{"formula": "gaseous Rh(MeCp)(chd)", "case": "10 Pa in 100 Pa of N2, chd: 1,3-cyclohexadiene", "xc": "unimolecular rate theory on ωB97M(2)//PBE0-D3(BJ)", "remark": "the same calculation in ωB97M-V missed its lab check on main-group rates; faster routes may be missing; the fastest channel needs a change of spin, so may be far slower", "log10 of an upper bound on the total one-step unimolecular decomposition rate in s⁻¹ (100 °C)": -31.8, "log10 of an upper bound on the total one-step unimolecular decomposition rate in s⁻¹ (200 °C)": -20.7, "log10 of an upper bound on the total one-step unimolecular decomposition rate in s⁻¹ (300 °C)": -13.4, "log10 of an upper bound on the total one-step unimolecular decomposition rate in s⁻¹ (400 °C)": -8.4, "temperature at which an upper bound on the total one-step unimolecular decomposition rate reaches 0.01 s⁻¹ [°C]": 590}
{"formula": "clean Si(001)-(2×1) surface", "case": "band of the scissor of SiH2 bonded to Si (mixed with the scissor of SiH2 bonded to two Si; one mode per cell) at the reacting site after the step Si2H6(g) → Si2H5* + H* (at the two atoms of one dimer (bare Si and bare Si)), 2.4 nm² surface cell", "xc": "PBEsol", "remark": "not checked against measurements; the product may have lower forms", "infrared intensity (per cell, field normal to the surface) [km/mol]": 1.3}
{"formula": "corundum (Al2O3)", "case": "As_{Al}", "xc": "HSE06", "remark": "a further charge may be stable", "highest stable charge [e]": 2, "lowest stable charge [e]": -4}
{"formula": "Al1 Ni1", "sg": "Pm-3m", "case": "freestanding [110]-oriented nanowire, 1.46 nm in diameter,, 58-atom Al29Ni29 repeat unit, axial transport at 300 K", "xc": "r2SCAN", "remark": "not checked against measurements; a slightly lower magnetic state may exist", "ballistic conductance (Fermi level shifted by -0.2 eV) [G₀]": 12.8, "ballistic conductance (Fermi level shifted by -0.1 eV) [G₀]": 13.3, "ballistic conductance (Fermi level shifted by +0.1 eV) [G₀]": 15.6, "ballistic conductance (Fermi level shifted by +0.2 eV) [G₀]": 16.3}
{"formula": "the Si adatom on Si/Ti-terminated C54 TiSi2(100)", "case": "ideal cut, with a the shortest axis and c the longest", "xc": "PBEsol", "remark": "the same calculation in r2SCAN missed its lab check on pure metals' adatoms; a lower path may exist; this ideal face wouldn't be stable in equilibrium; the path runs obliquely to this direction", "migration barrier (along [0-11]) [eV]": 1.29, "migration barrier (across [0-11]) [eV]": 1.29}
{"formula": "zinc-blende SiGe", "sg": "F-43m", "case": "interstitial Mn, an ordered alloy, net spin 4 μB at charge +1 and 3 μB at charge 0", "xc": "DD-r2SCAN + one-dimensional multiphonon theory with HSE06 coupling", "remark": "the spin is unsure; from an extrapolated curve; near or past the s-wave limit, so it only shows fast capture; such values missed their lab check badly, and real capture can be far faster", "direct multiphonon capture cross-section at 300 K (electron capture at charge +1) [cm²]": 2.4e-14}
{"formula": "rhombohedral perovskite LaAlO3", "case": "Cl_{O}", "xc": "r2SCAN", "distance from the Cl atom to its nearest neighbour, Al (charge +1) [Å]": 2.21, "displacement of the Cl atom from the lattice site (charge +1) [Å]": 0.13}
{"formula": "reaction 1/2 [IrCl3]2(g) + 3/4 N2H4(g) → Ir(s) + 3/4 N2(g) + 3 HCl(g)", "xc": "rev-vdW-DF2", "remark": "this method missed its lab check, putting depositions too far uphill", "electronic reaction energy [eV]": -2.07, "reaction free energy with each gas at 1 bar (200 °C) [eV]": -4.01, "reaction free energy with each gas at 1 bar (300 °C) [eV]": -4.34, "reaction free energy with each gas at 1 bar (400 °C) [eV]": -4.67}
{"formula": "Co1 Si1", "sg": "P213", "case": "Al_{Co}", "xc": "RPBE", "remark": "not checked against measurements; may not be converged with the cell's size", "formation energy relative to that of Al's most stable site (extreme Co-rich limit, where a native defect costs no energy) [eV]": 3.66, "formation energy relative to that of Al's most stable site (extreme Si-rich limit, where a native defect costs no energy) [eV]": 0.21, "formation energy relative to that of Al's most stable site (chemical potentials midway between their two extremes) [eV]": 1.94}
{"formula": "pseudomorphic V/Au(110)", "xc": "RPBE", "remark": "the same calculation in r2SCAN+rVV10 missed its lab check on wetting; includes a change of the substrate itself", "energy per atom to add monolayer 1 from the unstrained bulk metal (negative if it wets) [eV]": 0.92, "energy per atom to add monolayer 2 from the unstrained bulk metal [eV]": 0.84, "change in surface energy from the first monolayer, against the bulk metal [J/m²]": 1.19, "binding energy per atom of the first monolayer against free atoms (positive if bound) [eV]": 3.91, "energy per atom to bury the first monolayer under the substrate's top layer [eV]": -0.58}
{"formula": "the gas-phase dissociative ionization e⁻ + InF3(C2H4) → InF3 + C2H4⁺ + 2 e⁻", "xc": "CCSD(T)//ωB97X-D3(BJ)", "remark": "not checked against measurements", "thermochemical threshold energy at 0 K [eV]": 11.22}
{"formula": "vacancy on the O sublattice at the 180° ferroelectric domain wall on (100) in polar orthorhombic (Pca2₁) HfO2", "case": "tetragonal motif maintained across the boundary, polar layers not offset, defect with charge 0 at (0.25, 0.25, 0.25) in the paraelectric parent cell, O site in 4-fold coordination, 51 Å² of boundary per defect", "xc": "r2SCAN on r2SCAN+rVV10 geometries", "remark": "not checked against measurements", "size of its energy difference between the two domains [eV]": 0.004}